Formula  Space group  Case  Theory  Calculated E_gap [eV]
monoclinic ordered Ba₁.₅Sr₀.₅BiInS₅  Cm  -  DD-r2SCANH+SOC  2.41
orthorhombic Nb₂PtAl₃  Cmmm  (001)-plane biaxial strain: +1%  r2SCAN+rVV10  0.00